First-principles data

rev-vdW-DF2 predicts that CNMe adsorbed on bare Cu(111) (not dissociated, surface concentration 1.14E14 cm-2) has a shortest C_ads–Cu_surf bond distance of 1.97 Å.